[r²SCAN+rVV10] PaRbCs₂Se₄ [P2/m]: formation energy per atom = -1.56 eV atom⁻¹
[r²SCAN] AuCa₂N [R3̄m]: formation energy per atom = -0.90 eV atom⁻¹